Simulation summary

RPBE on rescaled PBEsol geometries predicts that an atomic Cu adsorbate on the (100)-oriented surface of cubic titanium nitride in Fm-3m, #225 (ideal unreconstructed (501) vicinal, 10.5 Å terraces, steps running along [010], Cu decorating the step at a linear density of 1/8.4 Å⁻¹ and bonded to 1 N and 2 Ti at the step edge, 1 N at the step foot and 1 subsurface Ti) (remark: not checked against measurements) has a ΔE vs. lowest-energy terrace site of -0.84 eV.
RPBE on rescaled PBEsol geometries predicts that an atomic B adsorbate on the (111)-oriented surface of cubic copper in Fm-3m, #225 (ideal (332) stepped surface, 11.7 Å terraces, B step close-packed with a triangular microfacet, B in the middle of the terrace, fcc hollow, bound to 3 terrace Cu, one B every 7.6 Å along the step) (remark: not checked against measurements) has a ΔE vs. lowest-energy terrace site of 0.03 eV.